Simulation summary

At the harmonic transition-state theory on rev-vdW-DF2 level, the reaction Al(EtCp)Cl2* → Al(EtCp)Cl* + Cl* on Al-terminated Ni2Al3(10-11) (remark: this method missed its lab check on barriers) shows a log₁₀ of the forward rate constant kf (s⁻¹) at 200 °C of 9.7, a log₁₀ of the forward rate constant kf (s⁻¹) at 300 °C of 10.0, a log₁₀ of the forward rate constant kf (s⁻¹) at 400 °C of 10.3, a log10 of the backward rate constant in site⁻¹ s⁻¹ at 300 °C and unit coverages of 9.4 and a log10 of the reactive uptake coefficient per gas-surface collision at T = 300 °C of 0.0.
According to rev-vdW-DF2, atomic Cl adsorbed on Ni/Si-terminated NiSi(111) precovered with 1.3 iPr-amd per nm² (1.54 nm² cell, iPr-amd: N,N'-diisopropylacetamidinate) (remark: this method missed its lab check on clean surfaces) has an adsorption energy ΔE_ads (exothermic negative) of -3.87 eV.
At the transition-state theory on RPBE with PBEsol's prefactor level, a lone copper adatom at a B step on Cu(111) whose edge has ruthenium in every second site (remark: the same calculation in r2SCAN+rVV10 missed its lab check on barriers; the added element's arrangement is assumed; only a scale, as the barrier is under 3 kT) shows a terrace site-to-site jump frequency per path at 25 °C of 1.7e+11 s⁻¹, a terrace site-to-site jump frequency per path at 100 °C of 2.8e+11 s⁻¹, a terrace site-to-site jump frequency per path at 250 °C of 4.8e+11 s⁻¹ and a terrace site-to-site jump frequency per path at 400 °C of 6.5e+11 s⁻¹.
At the r²SCAN with semicore states level, a Ga atom (bonded to 4 O at 1.85 to 1.88 Å) in amorphous In-Ga-Zn oxide (In:Ga:Zn = 1:3:2) (defect-free, quenched sample 6) (remark: such values missed their lab check; a learned potential made the glass) shows a C_Q (e²qQ/h) of ⁷¹Ga of -12.4 MHz.